Simulation summary

With r2SCAN meta-GGA, we obtain for hexagonal Y3PtAl3Si2 (P-62m, no. 189) an interband contribution to ε2 at 3 eV of 20 and an interband contribution to ε2 at 5 eV of 9.2.

With r2SCAN+rVV10, we obtain for tetragonal CsTlSnCl4 (I4mm, no. 107) a mean atomic volume of 35.2 A^3/atom.

With r2SCAN meta-GGA, we obtain for C12H30I4N2 (C2/m) a r2SCAN band gap without spin-orbit coupling of 2.30 eV.

With r2SCAN+rVV10, we obtain for monoclinic Rb2CrNpS4 (P2/m, no. 10) a magnetic moment of 0.88 μB/atom.

With r2SCAN meta-GGA, we obtain for triclinic C28H26Cu2N6S4 (P-1, no. 2) a r2SCAN band gap without spin-orbit coupling of 0.63 eV.

Calculations on WCr2Pt8 (Immm) with r2SCAN meta-GGA yield an avg. Bader vol. (W) of 12.2 Å3, an avg. Bader vol. (Cr) of 10.3 Å3 and an avg. Bader vol. (Pt) of 17.5 Å3.

Calculations on Cs3Ce3SnSe8 (R-3m) with r2SCAN+rVV10 yield a NN Sn–Se separation of 2.84 Å, a NN Ce–Se separation of 2.94 Å and a NN Cs–Se separation of 3.60 Å.

With r2SCAN meta-GGA, we obtain for tetragonal CaNiAl5 (P4/mmm, no. 123) a reflectance at a wavelength of 450 nm of 55 %, a reflectance at a wavelength of 550 nm of 62 %, a reflectance at a wavelength of 633 nm of 58 % and a reflectance at a wavelength of 650 nm of 58 %.

Calculations on Ho-211 (BaHo2CuO5) with r2SCAN+U yield an average Ba Bader charge of 1.54 e, an average Ho Bader charge of 2.15 e, an average Cu Bader charge of 1.07 e and an average O Bader charge of -1.38 e.

With r2SCAN meta-GGA, we obtain for hexagonal Y3RhPt2Zn3 (P-62m, no. 189) a formation energy per atom of -0.94 eV atom⁻¹.

With r2SCAN meta-GGA, we obtain for monoclinic strontium monoaluminate (C2, no. 5) a shear modulus μ of 46.6 GPa, an elastic modulus of 118 GPa, a transverse contraction ratio of 0.27, a density of 3.54 g cm⁻³, a bulk modulus −V(∂P/∂V) of 83.8 GPa and a universal anisotropic index of 0.38.

With r2SCAN meta-GGA, we obtain for tetragonal Sr2AgCuO4 (P4/mmm, no. 123) an elastic tensor component C11 of 278 GPa, an elastic tensor component C12 of 102 GPa, an elastic tensor component C13 of 38.2 GPa, an elastic tensor component C33 of 157 GPa, an elastic tensor component C44 of 38.5 GPa and an elastic tensor component C66 of 66.0 GPa.

With r2SCAN+rVV10, we obtain for KLiPbSe2 (C2/m) an effective mass of holes at 3° to the bc-plane normal of 1.5 m_e, an effective hole mass parallel to b of 1.7 m_e and an effective mass of holes at 3° to the c-axis of 4.1 m_e.

With r2SCAN+rVV10, we obtain for monoclinic Tl3Sc2PuSe6 (C2/m, no. 12) a mean atomic volume of 27.0 A^3/atom.

Calculations on cubic Sr6NbO8 (Fm-3m, no. 225) with r2SCAN meta-GGA yield an avg. Bader vol. (Sr) of 17.4 Å3, an avg. Bader vol. (Nb) of 10.8 Å3 and an avg. Bader vol. (O) of 17.3 Å3.

With r2SCAN + spin-orbit coupling, we obtain for monoclinic RbGa3S5 (P21/c, no. 14) an energy separation of the spin-split valence bands of 0.00 meV, a spin-splitting coefficient αVB of 0.00 eV Å, a conduction band spin-splitting energy of 0.00 meV and a k-linear conduction-band spin-splitting coefficient of 0.00 eV Å.